DFT results

LAK on r2SCAN geometries run on In-Zn-O in the amorphous phase (In:Zn at. ratio 1:5), In atom (bonded to 5 O; 3.56 Å from the defect) at an O vacancy holding two H (charge +2; as one H on metal and a hydroxyl; the missing O was bonded to 3 In; nearest metals In at 2.1 Å, In at 2.2 Å, In at 2.9 Å, Zn at 3.5 Å and In at 3.6 Å) (remark: such values missed their lab check, which had only other elements; a learned potential made the glass; the sign means little, as η is near 1) finished: ¹¹⁵In quadrupolar coupling constant C_Q = -151 MHz
LDA on r2SCAN+rVV10 geometries run on free-standing (001) slab of polar orthorhombic (Pca21) HfO2 with 6 cation layers, biaxially strained by +3%, positive and negative faces capped with OH⁻ and H⁺ respectively, 1 of each per 28 Å² cell, polar axis [001] (remark: not checked against measurements; rough, as the bare film leaves this phase) finished: H2O uptake energy of the bare film, normalised to the number of charge pairs placed on its faces (negative if favourable) = -0.629 eV
r2SCAN+rVV10 run on wurtzite AlN alloyed with Y at 8.33% of cation sites, with Y filling contiguous (0001) planes in turn, no applied stress or strain, modeled with an Al44Y4N48 cell (remark: not checked against measurements) finished: lattice constant a = 3.159 Å, c lattice parameter = 5.052 Å
rev-vdW-DF2//PBE0-D3(BJ) run on gas-phase reaction WI3 → WI2 + I (remark: not checked against measurements) finished: ΔHr(T = 298 K) = 308.2 kJ/mol
r²SCAN run on amorphous 1:3:6 indium-gallium-zinc oxide, Ga atom (bonded to 4 O; 3.76 Å from the defect) at an O vacancy holding one H (charge -1; as H on metal; the missing O was bonded to 2 Ga and 1 Zn; nearest metals Ga at 1.8 Å, Zn at 2.0 Å, Ga at 2.4 Å, Zn at 2.5 Å and Zn at 3.1 Å) (remark: not checked against measurements; a learned potential made the glass; it may ionize in a larger cell; metals trap two of the electrons, and in HSE06 such forms are almost never as stable as charge +1; without the cell's charged background, about 0.2 eV higher per unit of positive charge; with the core hole its sign may differ) finished: initial-state ΔBE(Ga 1s) vs. the Ga mean in the defect-free film = -0.10 eV, initial-state ΔBE(Ga 1s) vs. the same atom without the defect = -0.08 eV
BEEF-vdW on rescaled rev-vdW-DF2 geometries run on Zn in place of one Mo atom in the top plane of the Mo(100) surface (remark: the same calculation in rev-vdW-DF2 missed its lab check on pure metals) finished: substitutional formation energy E_form (Zn supplied by solid zinc, Mo removed to solid molybdenum) = -1.15 eV, segregation energy relative to the equivalent site 4.6 Å below the surface (negative if this site is favored) = -2.03 eV
HSE06 on r2SCAN geometries run on amorphous 3:1:2 indium-gallium-zinc oxide, In atom (neighbours O at 2.11, 2.12, 2.13, 2.19, 2.24 and 2.31 Å; nearest metal Ga at 3.01 Å; 2.66 Å from the defect) at interstitial H (charge 0; as H on metal; nearest metals Zn at 1.7 Å, In at 2.6 Å, In at 2.7 Å, Zn at 3.0 Å and Ga at 3.0 Å) (remark: a learned potential made the glass; the structure isn't a minimum in HSE06; this form is never the stable one in HSE06) finished: s contribution to the local spin moment in the PAW sphere = -0.002 electrons, atomic p spin population (PAW sphere) = -0.003 electrons, local d spin magnetization in the PAW sphere = 0.000 electrons
RPBE ΔSCF on r2SCAN+rVV10 geometries run on gaseous tris(N,N'-diisopropylformamidinato)yttrium (Y(iPr-fmd)3), N atom (bonded to 2 C and Y; one of 6 alike), free molecule (remark: its lab check passed, but lacked some of these elements) finished: EB(N 1s) (E_vac = 0, calibrated to one experimental line) = 402.64 eV, nitrogen 1s core-electron binding energy shift (ΔCEBE) from N bonded to 3 H in gaseous NH3 = -2.88 eV
ωB97M-V//ωB97X-D3(BJ) run on gas-phase dissociative electron attachment e⁻ + Mo(acac)2 → Mo(acac) + acac⁻, acac: acetylacetonato (remark: not checked against measurements; a ground state's spin is unsure) finished: thermodynamic threshold energy at 0 K = 2.77 eV
r2SCAN+rVV10 run on otherwise clean Si (001)-2×1 surface with −3.0% in-plane lattice strain, reaction GeH3* → GeH2* + H* (decomposition of an adsorbed fragment; the group's H moves to a surface Si atom that is two bonds from its site, and its Ge atom bonds to a surface Si atom that is bonded to its site) at the two atoms of one dimer (Si-GeH3 and Si-H), A = 2.22 nm² per surface cell (remark: not checked against measurements; a bare dimer is flat rather than buckled in some state) finished: reaction energy into the product at the optimal site identified = -1.09 eV
r2SCAN ΔSCF on r2SCAN+rVV10 geometries run on gaseous triethoxoantimony (Sb(OEt)3), Sb atom (bonded to 3 O), isolated molecule (remark: its lab check passed, but lacked some of these elements) finished: antimony 3d5/2 core-electron binding energy shift (ΔCEBE) from Sb bonded to 3 H in gaseous SbH3 = 0.35 eV, Sb 3d5/2 binding-energy shift excluding final-state relaxation, relative to Sb coordinated to 3 H in gaseous SbH3 = 0.72 eV, final-state relaxation contribution to the Sb 3d5/2 chemical shift from antimony bonded to 3 hydrogen atoms in the free SbH3 molecule = -0.37 eV
r²SCAN run on amorphous InGaZnO4 generated with a cooling rate of 3 K/ps, Ga atom (neighbours O at 1.79, 1.83 and 1.89 Å; H at 1.58 Å; nearest metal Zn at 2.90 Å; 1.58 Å from the defect) at interstitial H (charge -1; as H on metal; nearest metals Ga at 1.6 Å, Zn at 2.0 Å, Ga at 2.7 Å, Ga at 2.8 Å and Zn at 3.0 Å) (remark: such values missed their lab check; a learned potential made the glass; usually not the lowest form at this charge) finished: ⁷¹Ga quadrupolar coupling constant C_Q = 20.9 MHz, asymmetry parameter η of the electric field gradient tensor = 0.88